First-principles data

Q: What does HSE give for YScNi₂Sb₂ (Pm)?
A: The calculated electronic band gap is 0.38 eV.

Q: What does r²SCAN give for BaRh₅Si₃ (Cmcm)?
A: The lightness (L*) is 78, the CIE a* is 1, the CIE b* is 1 and the CIELAB chroma is 1.

Q: What does r²SCAN give for Ti₅Ir₄Cu (P4/mmm)?
A: The calculated Eg^SOC is 0.00 eV.

Task: estimate the r²SCAN result for Ba₂SrAl₂Si₂ (Immm).
Answer: E_f -0.47 eV/atom